First-principles data

compound	space group	method	lowest Γ-point phonon frequency excluding acoustic modes (imaginary reported as negative) [cm^-1]
Ag<sub>3</sub>CoZn<sub>4</sub>	P4/mmm, tetragonal	MACE-MPA-0 (machine-learned potential)	50.47
AsIn<sub>3</sub>P<sub>2</sub>	P6<sub>3</sub>mc, hexagonal	DFT (PBEsol)	31.59
CsZnInCl6	P312	DFT (PBEsol)	44.26
CaP<sub>2</sub>Zr	R3m, rhombohedral	PET-OMAD-S (machine-learned potential)	130.4
LaMoO<sub>4</sub>	C2/c, monoclinic	DFT (PBEsol)	105.1
Ba<sub>3</sub>Ga<sub>2</sub>Si<sub>4</sub>	C2/m, monoclinic	DFT (PBEsol)	36.21
AlCoIr<sub>2</sub>	P3m1, trigonal	MACE-MPA-0 (machine-learned potential)	67.86
AuFePt<sub>2</sub>	R-3m, rhombohedral	PET-OMat-S (machine-learned potential)	41.73
Hf<sub>6</sub>PtTe<sub>2</sub>	P-62m, hexagonal	DFT (PBEsol)	73.91
CaClO<sub>2</sub>Y	C2/m, monoclinic	SevenNet-l3i5 (machine-learned potential)	64.44
AuClCsF<sub>2</sub>	C2/m, monoclinic	DFT (PBEsol)	27.58
ordered K<sub>0.4</sub>Li<sub>0.6</sub>Br	C2/m, monoclinic	DFT (PBEsol)	44.63
Co<sub>2</sub>NiW	I-4m2, tetragonal	DFT (PBEsol)	176.2
Ni<sub>3</sub>PtSc<sub>4</sub>	R-3m, rhombohedral	MACE-MPA-0 (machine-learned potential)	77.05
La<sub>2</sub>Rh<sub>2</sub>Zn	C2/c, monoclinic	PET-OMAD-S (machine-learned potential)	43.51
Ag<sub>6</sub>AuZn<sub>2</sub>	C2/m, monoclinic	DFT (PBEsol)	47.80
P<sub>4</sub>Pd<sub>2</sub>Sr	I4/mmm, tetragonal	PET-OMAD-S (machine-learned potential)	93.85
Rb2GeBr2I2	I4/mmm	PET-OMat-S+D3(BJ) (machine-learned potential)	-35.75
AlAuHf	P-62m, hexagonal	DFT (PBEsol)	74.49
RuCuAl2	Fm-3m	DFT (PBEsol)	155.6
Pb<sub>4</sub>Se<sub>2</sub>SnTe<sub>3</sub>	Imm2, orthorhombic	DFT (PBEsol)	-64.82
AsMoNi	P-62m, hexagonal	DFT (PBEsol)	140.0
IrPt2B2	C2/m	PET-OMat-S (machine-learned potential)	25.54
BeCd<sub>2</sub>SeTe<sub>2</sub>	I-4m2, tetragonal	PET-OMat-S (machine-learned potential)	42.10